Al₅In₃P₈ (No. 160), S replacing P (site 1 of 8), 1/24 substitution
functional: DFT (r2SCAN)
substitutional energy: 0.35 eV

Ru4NiAl5 (P4/mmm), Cu substituting for Ni, 1 in 4
functional: PET-OMat-S (machine-learned potential)
substitutional energy: 0.58 eV

calcium orthostannate (No. 55), B replacing Sn, 1/4 substitution
functional: MACE-MPA-0 (machine-learned potential)
substitutional energy: 0.61 eV

AlGa₃As₄ (No. 4), Cd replacing Ga (site 3 of 3), 1/12 substitution
functional: PBEsol+D3(BJ)
remark: doubtful: it includes the strain energy of another functional's geometry
substitutional energy: 0.75 eV

CrMoNbTa (No. 216), W replacing Mo, 1/8 substitution
functional: r2SCAN+SOC
remark: doubtful: it includes the strain energy of another functional's geometry
substitutional energy: 0.26 eV

BiSb₂Te₃ (No. 164), I replacing Te (next to 3 Sb), 1/18 substitution
functional: DFT-LDA
remark: doubtful: it includes the strain energy of another functional's geometry
substitutional energy: 0.06 eV

Zn₂Hg₃Mg₂Te₇ (No. 1), Al replacing Zn (site 1 of 2), 1/4 substitution
functional: DFT (PBEsol)
substitutional energy: 0.65 eV

In₃AgP₂Te₂ (No. 115), Ge replacing P, 1/8 substitution
functional: hybrid DFT (HSE06)
substitutional energy: 1.31 eV

In₇P₃As₃Sb (No. 44), Se replacing P (site 2 of 3), 1/6 substitution
functional: DFT (PBEsol)
substitutional energy: 0.01 eV

Cd₃Mg₃Se₅Te (No. 156), As replacing Se (site 5 of 5), 1/20 substitution
functional: DFT (PBEsol)
substitutional energy: 2.77 eV

Al₅AuPtLa (No. 44), Lu replacing La, 1/4 substitution
functional: MS0
remark: doubtful: it includes the strain energy of another functional's geometry
substitutional energy: 1.01 eV

InGaZnO4 (R3m), Re substituting for Ga, 1 in 4
functional: PET-OMat-S (machine-learned potential)
substitutional energy: 4.60 eV

cubic triniobium tin, Y replacing Nb, 1/24 substitution
functional: DFT (r2SCAN)
substitutional energy: 0.90 eV

GeSi₇ (No. 166), Mg replacing Si (next to 6 Si), 1/28 substitution
functional: hybrid DFT (HSE06)
remark: doubtful: it includes the strain energy of another functional's geometry
substitutional energy: -0.08 eV

Al₃Ga₂P₄Sb (No. 44), As replacing P (site 3 of 4), 1/12 substitution
functional: SevenNet-0+D3(BJ) (machine-learned potential)
substitutional energy: 0.21 eV

platinum pernitride (No. 205), Br replacing Pt, 1/8 substitution
functional: r2SCAN-L
remark: doubtful: it includes the strain energy of another functional's geometry
substitutional energy: 5.90 eV